[DFT-r2SCAN] Cu4Te5Se (space group Pmmn): bulk elastic modulus = 58 GPa
[r2SCAN0] LiSr15(O2)16 (space group No. 5): E_form = -2.0 eV atom⁻¹
[r2SCAN+rVV10] K4Zn4H6Te3 (space group Cmc21): modulus of elasticity in shear = 13 GPa, Young's modulus E = 33 GPa
[DFT-r2SCAN] La6Ti4TcSb6SiO36 (space group P3) (remark: the magnetic order is undecided): magnetic moment per atom = 0.1 μB/atom